Simulation summary

Task: estimate the SevenNet-0 (machine-learned potential) result for BaSrHfSnO6 [No. 166] (2/2 superlattice).
Answer: energy of formation -2.83 eV/atom

Q: What does MACE-MPA-0 (machine-learned potential) give for ScNbO4 [Cmmm]?
A: The energy of formation is -3.14 eV/atom.

Q: What does PBE+D3(BJ) give for ZnCdSeTe [P3m1] (2 + 2 superlattice) (remark: doubtful: it includes the strain energy of another functional's geometry)?
A: The energy of formation is -0.51 eV/atom.

Q: What does GGA-PBE give for Ta2SnSiC4 [No. 156] (1/1 superlattice) (remark: doubtful: it includes the strain energy of another functional's geometry)?
A: The energy of formation is 0.34 eV/atom.

Task: estimate the GGA-PBEsol result for Ni2BC [No. 57] (2/2 superlattice).
Answer: energy of formation 0.17 eV/atom

Task: estimate the GGA-PBEsol result for NiAgCu2 [No. 123].
Answer: energy of formation 0.14 eV/atom

Q: What does r2SCAN meta-GGA give for Hf4Pt2AlGa [No. 47] (1/1 superlattice)?
A: The energy of formation is -0.71 eV/atom.

Task: estimate the TPSS result for TaMoAs2 [P21/m] (remark: doubtful: it includes the strain energy of another functional's geometry).
Answer: energy of formation -0.35 eV/atom

Q: What does GGA-PBEsol give for Mo6IrPt [P-4m2] (2 + 2 superlattice) (remark: doubtful: it includes the strain energy of another functional's geometry)?
A: The energy of formation is -0.11 eV/atom.

Q: What does GGA-PBE give for GaSbAl2N2As2 [P3m1] (2 + 2 superlattice) (remark: doubtful: it includes the strain energy of another functional's geometry)?
A: The energy of formation is -0.03 eV/atom.

Q: What does SevenNet-l3i5 (machine-learned potential) give for LaScTa2O8 [No. 82]?
A: The energy of formation is -3.14 eV/atom.

Q: What does revPBE give for In2AlSb3 [No. 156] (remark: doubtful: it includes the strain energy of another functional's geometry)?
A: The energy of formation is -0.16 eV/atom.